{"compound": "Au2Al3Zn", "space_group": "Pn-3m", "method": "MACE-MPA-0 (machine-learned potential)", "isotropic aggregate V_P [km s⁻¹]": 4.098, "v_t (polycrystal) [km s⁻¹]": 1.932, "elastic-constant Debye temperature T_D [K]": 243.9}
{"compound": "WMn2Ge", "space_group": "P4/mmm", "system": "+1.5% biaxial strain in the (001) plane", "method": "SCAN", "optical reflectivity at a wavelength of 589 nm [%]": 63.37, "refractive index at 589 nm": 4.918, "extinction coefficient k at 589 nm": 4.322, "refractive index at 193 nm": 1.641, "extinction coefficient k at 193 nm": 3.097}
{"compound": "MoWS3Se", "system": "two-dimensional crystal, +1% in-plane uniaxial strain perpendicular to the shortest lattice vector", "method": "PET-OMat-S (machine-learned potential)", "ΔE vs. the undeformed cell [meV atom⁻¹]": 1.041, "uniaxial membrane stress (negative in compression) [N/m]": 1.116}
{"compound": "C7H5N3O6", "space_group": "P-1", "method": "LDA", "electron effective mass [m_0]": 2.45}
{"compound": "Ba5As2OSe", "space_group": "P4/mmm", "method": "HSE", "K_0 [GPa]": 39}
{"compound": "Fe-Pt-Pd compound FePt2Pd6", "space_group": "C2/m", "system": "applied [001]–[010] shear of +1.5%", "method": "r²SCAN", "near-Fermi-level density of states (DOS, window half-width ≈ 0.2 eV) [states/eV per atom]": 0.894, "spin polarization near the Fermi level [%]": -23.95, "maximum spin magnetic moment on a single atom [μB]": 3.610, "ΔE vs. the undeformed cell [meV atom⁻¹]": 0.981, "shearing stress [GPa]": 1.414}
{"compound": "PbSrPBr", "space_group": "Pmm2", "method": "evGW0@r2SCAN", "threshold energy for strong absorption (10 per micrometer) [eV]": 2.663, "optical reflectivity at a wavelength of 589 nm [%]": 20.76, "refractive index at 589 nm": 2.674, "extinction coefficient k at 589 nm": 0.002, "refractive index at 193 nm": 1.348, "extinction coefficient k at 193 nm": 1.716}
{"compound": "tungsten molybdenum vanadium telluride (W2MoVTe8)", "space_group": "P3m1", "method": "mBEEF", "maximum spin magnetic moment on a single atom [μB]": 1.350}